Computed values

Rb$_{2}$Ag$_{2}$ZrSe$_{3}$S in P1 by r2SCAN+rVV10 → electron mass (at 17° from the normal to the ab plane) 0.37 m_e, electron mass (at 19° from b) 0.40 m_e, electron mass (at 8° from the normal to the bc plane) 0.53 m_e